| compound | symmetry | system | method | remark | electron effective mass m* [m_e] |
|---|---|---|---|---|---|
| ilmenite-type LiNbO3 | - | biaxially strained by +2.4% in the (10-10) plane, cell otherwise fixed | PBEsol | doubtful | 2.13 |
| Sr2PH | P3m1 | - | rSCAN | - | 1.39 |
| orthorhombic Hf3ZrO8 (hafnium zirconium oxide) | Amm2 | under uniaxial strain of -2.4% in the [010] direction | PBEsol | - | 0.88 |
| Pb2Zn3S4Se | R3m | - | LDA | doubtful: the gap is so narrow that the bands may be inverted | 0.51 |
| SnPtS4 | P-3m1 | +2.25% biaxial strain in the (0001) plane, other dimensions held | rVV10 | - | 0.41 |
| monoclinic GaAlN2 (gallium aluminum nitride) | Cm | -1% equibiaxial strain in (010) | PBE | - | 0.24 |
| cubic CsRbAgBiCl6 | F-43m | - | PBEsol | - | 0.37 |
| monoclinic HfZrO4 (hafnium zirconium oxide) | P2_1/m | +1.6% equibiaxial strain in (001) | PBEsol | - | 0.86 |
| trigonal Mo2Se3Te | P-3m1 | - | GLLB-SC | - | 0.67 |
| monoclinic Mg5S4Se | Cm | - | r²SCAN | - | 0.26 |
| cubic perovskite AlBiO3 | - | - | r²SCAN+rVV10 | - | 0.21 |
| YScInN3 | P3m1 | - | PBE+rVV10L | - | 0.48 |